Calculated properties

* Sr2ZrHfO6 in P4mm: SevenNet-l3i5 (machine-learned potential) volume 15 Å³ per atom
* SnO2 in P42/nmc: r2SCAN0 computed band gap 3.6 eV; vs observed: SnO2 (P42/mnm): band gap 3.64 eV
* hexagonal PdCo2PtGe2 in P-6m2: DFT-PBEsol density of states within about 0.2 eV of the Fermi level 0.860 states/eV per atom, spin polarisation near the Fermi level -47.47 %, largest spin moment on one atom 1.244 μB
* tetragonal AlBSb2 in P-4m2: DFT-PBE computed band gap 0.0 eV